Computed values

We ran r2SCAN meta-GGA on PtAg2 (P-3m1) and found that its magnetic moment is 0.0 μB per atom.

When the (221) surface of A15 Nb3Sn is calculated with r2SCAN meta-GGA, the surface energy is 2.1 J/m².